## K2Ca6Si4O15 (space group P2/c)
DFT (r2SCAN) results
shear modulus: 60 GPa
Young's modulus: 149 GPa

## CsLaCdS3 (space group Cmcm)
an optimally tuned hybrid (PBE-based) results
tuned share of exact exchange at short range: 31.9 %
spread of the Wannier function that it's tuned on: 2.48 Å²

## Sc6ReO12 (space group R-3)
DFT (r2SCAN) results
volume: 11.3 Å³ per atom

## Ru2Ir (space group Cmcm), (010) surface
DFT (r2SCAN) results
work function: 5.35 eV

## scheelite-type silver perrhenate
DFT (r2SCAN) results
energy of formation: -1.41 eV per atom
measured: formation enthalpy -176 kcal/mol (298 K)

## ScTe2 (space group P-3m1)
r2SCAN+rVV10, harmonic results
lowest optical phonon at Γ (negative if imaginary) by r2SCAN: 87 cm⁻¹
highest phonon at Γ without the LO shift by r2SCAN: 225 cm⁻¹
lowest phonon among the waves that double the cell (negative if imaginary) by r2SCAN: 13 cm⁻¹
most imaginary phonon (negative, or 0 if there is none) by r2SCAN: 0 cm⁻¹
top of the phonon spectrum by r2SCAN: 231 cm⁻¹
mean phonon frequency by r2SCAN: 124 cm⁻¹

## Cs2SiB4O9 (space group C2), (010) surface
DFT (r2SCAN) results
remark: may be polar
surface energy: 0.79 J/m²

## Na15Ba12MoAs16 (space group Cm)
r2SCAN+rVV10 results
remark: the magnetic order is undecided
largest atomic moment: 1.33 μB
magnetisation: 0.02 T
size of the spin polarisation at Fermi level: 59 %
lead of parallel spins over the best other order: 0.0 meV per magnetic atom

## Ni2TaAl (space group Fm-3m), (110) surface
RPBE results
adsorption energy of N by RPBE: -1.84 eV

## cubic perovskite SrTaO3 (space group Pm-3m)
DFT (r2SCAN) results
energy of formation: -3.12 eV per atom

## Mn7As10O18Br8 (space group P-1)
r2SCAN+U+rVV10 results
exfoliation energy: 15.5 meV/Å²

## ScNi3 (space group Pm-3m), (210) surface
DFT (r2SCAN) results
work function: 3.89 eV

## GdNi2Al (space group Pmma)
DFT (r2SCAN) results
volume: 16.5 Å³ per atom

## orthorhombic BiSbSe3 (space group Pnma)
r2SCAN+rVV10 results
density: 6.73 g/cm³
energy above competing phases: 5 meV/atom
cohesive energy: 3.05 eV/atom

## YSiI (space group P-3m1)
r2SCAN+rVV10 results
net moment: 0.00 μB per atom

## RaNb8O14 (space group Pbam)
DFT (r2SCAN) results
density: 6.84 g/cm³
energy above competing phases: 7 meV/atom
cohesive energy: 6.79 eV/atom

## Li2CaTiO4 (space group I-42m)
hybrid DFT (HSE06) results
calculated band gap: 6.22 eV

## Lu2Au2Sn (space group P4/mbm), (111) surface
DFT (r2SCAN) results
work function: 3.74 eV

## LaWN3 (space group R3c)
DFT (r2SCAN) results
density: 9.34 g/cm³
energy above competing phases: -93 meV/atom
cohesive energy: 6.47 eV/atom

## U3Co2Ni4 (space group P-1), (001) surface
DFT (r2SCAN) results
adsorption energy of H by r2SCAN: -0.77 eV
adsorption energy of CO by r2SCAN: -2.232 eV
adsorption energy of H less that of CO by r2SCAN: 1.46 eV

## strontium selenite (space group P21/m)
hybrid DFT (HSE06) results
least vertical distance from the electrons' band to the next, near its edge, in HSE06, up to 5 eV: 0.52 eV

## γ-dicalcium silicate, (010) surface
DFT (r2SCAN) results
ionization potential: 4.55 eV

## Li5Sr3Cd2 (space group P4/mbm)
r2SCAN+rVV10 results
energy of formation: -0.12 eV per atom

## SrAg2SnS4 (space group I222), (001) surface
DFT (r2SCAN) results
surface energy: 0.33 J/m²